A sheet of monoclinic CaCdI4 (P2/m, no. 10) (3L) was studied in PBE+D3, where its EA equals 3.9 eV.
A sheet of rhombohedral WSeTe (R3m, no. 160) (1 layer thick) was studied in PBE+rVV10L (remark: doubtful), where its EA equals 3.2 eV.